Computed values

When the (1 0 3) surface plane of orthorhombic Ac3 P2 S1 in Immm, No. 71 is calculated with r²SCAN+rVV10, the work function is 2.38 eV.
We ran r2SCAN meta-GGA on the (2 1 1) surface plane of orthorhombic Cu2 Ni1 Sc1 in Pmmn, No. 59 (no spin) and found that its work function is 3.94 eV.